DFT results

Task: estimate the r2SCAN+rVV10 result for the (2-1-11) facet of SnGe8 (P-3, no. 147).
Answer: work function 4.61 eV

Q: What does r²SCAN give for the (100) surface of Hf12Os9Au5 (Cmmm)?
A: The work function is 4.81 eV.